DFT results

MnRu4Si3 [P4/mmm] | PBE | net magnetization: 0.00 μB per atom
half-Heusler ZrPdPb | PBE | net magnetization: 0.00 μB per atom
TlCr₃V₂S₈ [Cm, monoclinic] | r2SCAN | net magnetization: 0.00 μB per atom
PbF2 [P-62c] | PBE | net magnetization: 0.00 μB per atom
BaRhPdZn₃ [P6̄m2, hexagonal] | r2SCAN | net magnetization: 0.00 μB per atom
K₂CoI₄ [P2₁, monoclinic] | r²SCAN+U+rVV10 | net magnetization: 0.00 μB per atom
Ti₄NH₃ [Pm3̄m, cubic] | PBE | net magnetization: 0.00 μB per atom
grumiplucite (Bi₂HgS₄) | r2SCAN | net magnetization: 0.00 μB per atom
SmCd₃ [P6₃/mmc, hexagonal] | PBEsol (remark: 4f moments left out) | net magnetization: 0.00 μB per atom
Mn₃Sb₂ [P4̄m2, tetragonal] | r²SCAN+rVV10 | net magnetization: 1.00 μB per atom
TeOF₂ [Pnma, orthorhombic] | r²SCAN+rVV10 | net magnetization: 0.00 μB per atom
Rb₂Ba(O₂)₂ [Fddd, orthorhombic] | r2SCAN | net magnetization: 0.00 μB per atom